Crystal  Symmetry  Case  Theory  Enthalpy of solution of Mg substituting for Ti [eV]  Heat of solution of magnesium on the titanium sublattice at the solubility limit [eV]  Volume change per Mg atom substituting for Ti [Å^3]
Ti4BN2  Cmcm  dilute limit of Mg doping  r²SCAN  1.60  1.60  1.6